* the gas-phase reaction Si(OMe)3(O2CH) → Si(OMe)3 + O2CH: a collision-limit estimate on CCSD(T)//PBE0-D3(BJ) (remark: not checked against measurements; a large T1 diagnostic; the program warned about an electronic state) maximum possible log10 k∞ at 200 °C, k∞ in s⁻¹ -40.6, maximum possible log10 k∞ at 300 °C, k∞ in s⁻¹ -30.1, maximum possible log10 k∞ at 400 °C, k∞ in s⁻¹ -22.8
* gas-phase reaction AlMeCl2(SMe2) → AlMeCl2 + Me2S: a collision-limit estimate on ωB97M-V//PBE0-D3(BJ) (remark: not checked against measurements) maximum possible log10 k∞ at 200 °C, k∞ in s⁻¹ 7.4, maximum possible log10 k∞ at 300 °C, k∞ in s⁻¹ 9.3, maximum possible log10 k∞ at 400 °C, k∞ in s⁻¹ 10.6